Computed values

According to PBE, HfGeTi2S8 [Pmm2, orthorhombic] (remark: doubtful: it includes the strain energy of another functional's geometry) has an energy of formation of -1.03 eV/atom.

At the AM05 level, an isolated sheet of InSbSe3 (remark: doubtful: it includes the strain energy of another functional's geometry) shows an energy of formation of -0.40 eV/atom.

At the PET-OMat-S (machine-learned potential) level, CuCo2Ni [Pmm2] shows an energy of formation of 0.10 eV/atom.

According to WC, LaNbO4 (lanthanum orthoniobate) [P-4m2, tetragonal] (remark: doubtful: it includes the strain energy of another functional's geometry) has an energy of formation of -2.96 eV/atom.

At the PBE level, Sb4GaVSe10 [Cm, monoclinic] shows an energy of formation of -0.25 eV/atom.

According to LDA, ordered Sn0.5Ge0.5Te2 [Cmc21, orthorhombic] has an energy of formation of -0.07 eV/atom.

According to MACE-MPA-0 (machine-learned potential), MnFeCr4S8 [F-43m, cubic] (remark: not the ground state) has an energy of formation of -0.61 eV/atom.

According to r2SCAN, Al2B4N5P [Cm, monoclinic] (remark: doubtful: it includes the strain energy of another functional's geometry) has an energy of formation of -0.75 eV/atom.

At the PBE level, HfTi3TaN5 [R3m] shows an energy of formation of -1.56 eV/atom.

According to PBEsol, TaTiSi4 [F222] has an energy of formation of -0.62 eV/atom.

At the PBEsol+D3(BJ) level, ZnCdAl4Se8 [C2, monoclinic] (remark: doubtful: it includes the strain energy of another functional's geometry) shows an energy of formation of -0.70 eV/atom.

At the PBEsol level, an isolated sheet of Sc3SbTe6 shows an energy of formation of -0.90 eV/atom.